First-principles data

* Cs3I3O7 (P1, no. 1): HSE06 computed least direct gap 3.47 eV
* AsCdCsS3 (Ama2, no. 40): r²SCAN magnetic moment 0.00 μB/atom
* Be2F7Sc (C2/c, no. 15): PBE0 computed band gap 10.31 eV
* CdCrO4Sc (P-4m2, no. 115): r²SCAN magnetic moment 0.00 μB/atom